Simulation summary

an interstitial O2 molecule in amorphous InGaZnO4 (cooled at 3 K/ps), charge 0, as a triplet O2 molecule, with O bonded to no metal, and O bonded to no metal by DFT-r2SCAN (remark: a learned potential made the glass) → distance between the two bonded oxygen atoms 1.208 Å, highest harmonic wavenumber of the defect with the host atoms frozen 1557 cm-1, average Bader effective charge of the O in question -0.06 e